At the SCAN level, a neutral N vacancy (site 4 of 4) in GeSi2N4 [Cc] (28-atom cell) shows a total magnetic moment per cell of 1 μB and a maximum local spin moment of 0.217 μB. According to DFT (PBEsol), the neutral Ta vacancy in ordered Ta0.5Nb0.5Co2 [#216] (24-atom cell) (remark: doubtful) has a total magnetic moment per cell of 0.030 μB, a maximum local spin moment of 0.003 μB and a spin polarisation near the Fermi level of -7.84 %. At the r2SCAN+rVV10 level, F substituting for O (next to 1 W) in WO3 [P-421m] (1 in 24) (remark: doubtful) shows a total magnetic moment per cell of 0.333 μB and a maximum local spin moment of 0.019 μB. According to r2SCAN meta-GGA, a neutral Ti vacancy in anatase TiO2 [I41/amd] (30-atom cell) has a total magnetic moment per cell of 4 μB and a maximum local spin moment of 0.540 μB. At the DFT (PBEsol) level, the neutral Ga vacancy in ScGaAl2O6 (scandium gallium aluminum oxide) [#146] (40-atom cell) shows a total magnetic moment per cell of 2.999 μB and a maximum local spin moment of 0.347 μB. According to DFT (PBEsol), C-site B in beta-pearl ash (8.33% B) has a total magnetic moment per cell of 0.997 μB and a maximum local spin moment of 0.185 μB. According to HSE06 hybrid DFT, Tl-site Cd in Sr2TlAsI2 [#187] (under +0.75% of biaxial strain in the (0001) plane (on the ordered crystal's own axes), 1 in 4) (remark: doubtful) has a total magnetic moment per cell of 0.000 μB and a maximum local spin moment of 0.000 μB. According to WC, N-site C (site 1 of 2) in phenacite-type germanium(IV) nitride (1 in 16) has a total magnetic moment per cell of 1 μB and a maximum local spin moment of 0.257 μB.